Computed values

| crystal | case | functional | remark | ¹⁷O quadrupole coupling constant (C_Q) [MHz] |
|---|---|---|---|---|
| low-density amorphous structure of InGaZnO₄ at 5.24 grams per cubic centimetre | O atom (bonded to 1 In, 1 Ga and 1 Zn; 2.59 Å from the defect) at an O vacancy (charge 0; the missing O was bonded to 2 Ga and 2 Zn; nearest metals Ga at 1.5 Å, Ga at 1.6 Å, Zn at 2.5 Å, Zn at 3.3 Å and Zn at 3.6 Å) | LAK on r²SCAN geometries | such values missed their lab check; a learned potential made the glass | 5.03 |